Calculated properties

r2SCAN+rVV10 run on H-covered GaN(000-1), reaction H* → H(g) (desorption of a radical) at a surface N atom, H on three top atoms in four, 1.05 nm² cell (remark: not checked against measurements) finished: energy change on desorption = 4.72 eV